Simulation summary

Within MS-PBEl, YZn2Al (P63/mmc) (on the lattice of YPd2Al) is found to have a density of states within about 0.2 eV of the Fermi level of 0.218 states/eV per atom. CaCdC2O6 (R-3) was studied in GGA-PBEsol, where its volume equals 12 Å³ per atom. Co5Al4 (I4/mmm, no. 139) ((001) plane strained biaxially by -3%) was studied in PBEsol+DMFT, where its calculated band gap equals 0.0 eV. zircon gadolinium orthovanadate ((100) plane strained biaxially by +0.75%) was studied in GGA-PBEsol, where its largest spin moment on one atom equals 6.785 μB, its energy relative to the unstrained cell equals 1.248 meV/atom and its mean in-plane stress, positive in tension equals 2.269 GPa. BaSrHf2O6 (I-42m, no. 121) was studied in GGA-PBEsol (remark: doubtful), where its calculated band gap equals 3.9 eV. VTiMoS6 (P3m1, no. 156) was studied in HSE06+D3(BJ), where its spin polarisation near the Fermi level equals 11.36 % and its largest spin moment on one atom equals 1.051 μB. Ge2Sn3S6Se4 (P3m1, no. 156) was studied in PET-OMat-S+D3(BJ) (machine-learned potential), where its lowest optical phonon at the zone centre (negative if imaginary) equals 14.99 cm⁻¹. Within HSE03, disodium peroxide (Cmce, no. 64) is found to have a calculated smallest direct gap of 4.385 eV and a hole mass (harmonic mean over directions) of 2.894 m_e.